Computed values

Formula	Space group	System	Theory	Remark	Specific surface energy [J/m2]
(001)-oriented In5CuSe4S4 surface	P-42m	-	DFT-r2SCAN	may be polar	0.34
(31-1)-oriented Al2Ca5Si3O14 surface	C2/c	-	DFT-r2SCAN	-	1.29
(210)-oriented cubic zirconium oxide sulfide surface	-	-	r2SCAN+rVV10	-	1.30
(210)-oriented AlIr5Mg2B2 surface	P4/mbm	-	DFT-r2SCAN	-	2.28
(100)-oriented Ta8CuAg3F48 surface	P-1	-	r2SCAN+D4	-	0.09
(100)-oriented sodium thallide surface	Fd-3m	-	DFT-r2SCAN	-	0.39
Y3AgN	Pm-3m	(211) surface	DFT-r2SCAN	-	1.24
(0001)-oriented MnSb2Se4 surface	R-3m	-	r2SCAN+rVV10	-	0.15
(100)-oriented ordered Ga0.875Al0.125Sb surface	F-43m	-	DFT-r2SCAN	-	0.75
(110)-oriented Al5Bi3O12 surface	Ia-3d	-	DFT-r2SCAN	-	1.35
RbCdBr3	Pnma	(011) surface	DFT-r2SCAN	-	0.17
CaGeF6	Fm-3m	(100) surface	DFT-r2SCAN	-	0.37
(001)-oriented CaBa4LiSi8B4O28 surface	Cm	-	DFT-r2SCAN	-	0.93
(11-23)-oriented InAcCa surface	P6_3/mmc	-	DFT-r2SCAN	-	0.87
La4Zn2N	C2/m	(100) surface	DFT-r2SCAN	-	0.78
(120)-oriented tetraphosphorus tetrasulfide surface	P2_1/c	-	r2SCAN+rVV10	-	0.18
(111)-oriented Ti2HfGe surface	Cmcm	-	DFT-r2SCAN	-	2.05
(141)-oriented InRb3Sb2 surface	Ibam	-	r2SCAN+rVV10	-	0.30
AgCuIn2Sn2S8	Imm2	(001) surface	r2SCAN+rVV10	-	0.57
(110)-oriented NiV23Sc4Ge24 surface	C2	-	DFT-r2SCAN	-	1.76
(100)-oriented In2AsSe surface	P4/mmm	-	r2SCAN+rVV10	-	0.64
Bi4Te5Se	Cm	(010) surface	r2SCAN+rVV10	-	0.58
(331)-oriented antifluorite sodium monoxide surface	-	-	DFT-r2SCAN	-	0.59
(001)-oriented VScGe surface	I4/mmm	-	DFT-r2SCAN	-	0.97
Y4RhAg	F-43m	(111) surface	r2SCAN+rVV10	-	1.19
Li2Ag6Al	P42/mnm	(310) surface	DFT-r2SCAN	-	1.00
(011)-oriented CrB-type AlHf surface	Cmcm	-	DFT-PBEsol	-	2.05
Rh16W7TeO48	Fmmm	(100) surface	DFT-r2SCAN	-	1.37
Y2GaP	Cmcm	(010) surface	DFT-r2SCAN	-	0.87
(11-23)-oriented Zn3AgSc4 surface	R-3m	-	DFT-r2SCAN	-	1.56
(01-15)-oriented tribarium diarsenate surface	R-3m	-	DFT-r2SCAN	-	0.65
(112)-oriented Al6Cu5 surface	Immm	-	DFT-r2SCAN	-	1.15